{"compound": "hexagonal dihafnium sulfide", "space_group": "P6_3/mmc", "system": "under biaxial strain of +0.75% in the (0001) plane", "method": "DFT (PBEsol)", "minimum optical phonon frequency ω_min at the Γ point (imaginary modes negative) [1/cm]": 75.85}
{"compound": "Zn2SiO4", "space_group": "I-42m", "system": "at 12 GPa", "method": "DFT (PBEsol)", "minimum optical phonon frequency ω_min at the Γ point (imaginary modes negative) [1/cm]": 143.4, "average lattice thermal conductivity at 300 K [W m⁻¹ K⁻¹]": 9.875, "basal-plane (⊥ c) lattice thermal conductivity at T = 300 K [W m⁻¹ K⁻¹]": 8.029, "mean κ_lat of the monoisotopic crystal at T = 300 K [W m⁻¹ K⁻¹]": 10.09}
{"compound": "hexagonal TaRhCo", "space_group": "P6_3/mmc", "method": "DFT (PBEsol)", "minimum optical phonon frequency ω_min at the Γ point (imaginary modes negative) [1/cm]": 74.31}
{"compound": "tetragonal ZrPt8", "space_group": "I4/mmm", "system": "keeping the WPt8 lattice", "method": "DFT (PBEsol)", "minimum optical phonon frequency ω_min at the Γ point (imaginary modes negative) [1/cm]": 99.99}
{"compound": "tetragonal CaZn2In", "space_group": "P4/mmm", "system": "keeping the CaAu2In lattice", "method": "GAM", "minimum optical phonon frequency ω_min at the Γ point (imaginary modes negative) [1/cm]": 52.40}
{"compound": "TiRhPtAu", "space_group": "Pmmm", "system": "on the lattice of ZrRhPtAu", "method": "DFT (r2SCAN)", "minimum optical phonon frequency ω_min at the Γ point (imaginary modes negative) [1/cm]": -76.94}
{"compound": "rhombohedral GaAl3P2Bi2", "space_group": "R3m", "system": "under biaxial strain of -1.5% in the (0001) plane", "method": "DFT (r2SCAN)", "minimum optical phonon frequency ω_min at the Γ point (imaginary modes negative) [1/cm]": 29.94}
{"compound": "orthorhombic Hg2GeO4", "space_group": "Fddd", "method": "DFT (r2SCAN)", "minimum optical phonon frequency ω_min at the Γ point (imaginary modes negative) [1/cm]": 48.71, "average lattice thermal conductivity at 300 K [W m⁻¹ K⁻¹]": 2.752, "mean κ_lat of the monoisotopic crystal at T = 300 K [W m⁻¹ K⁻¹]": 2.762}